Computed values

We ran HSE06 on PbMn2STe2 (Imm2, no. 44) (remark: not the ground state) and found that its max. atomic spin moment m_s is 4.518 μ_B. We ran HSE06 on the yttrium titanium fluoride YTiF6 (Fm-3m, no. 225) (biaxially strained by -1% in the (110) plane) and found that its max. atomic spin moment m_s is 0.905 μ_B. When the vanadium bromide VBr3 (C2/m, no. 12) (opposite spins on successive (001) layers) is calculated with SOGGA11, the max. atomic spin moment m_s is 1.850 μ_B. When Sm2O2Se (P-3m1, no. 164) is calculated with r²SCAN, the max. atomic spin moment m_s is 4.881 μ_B. When RbFeO6I (P312, no. 149) is calculated with HSE06, the max. atomic spin moment m_s is 1.977 μ_B. When the copper tantalum oxide CuTa2O6 (P42/mnm, no. 136) is calculated with HSE06, the max. atomic spin moment m_s is 0.784 μ_B. When BaMn3O6 (C2/m) is calculated with r²SCAN, the max. atomic spin moment m_s is 3.640 μ_B. When Ti2CoN2 (I4/mmm) (on the lattice of Hf2CoN2) is calculated with PBEsol (remark: doubtful), the max. atomic spin moment m_s is 0.742 μ_B.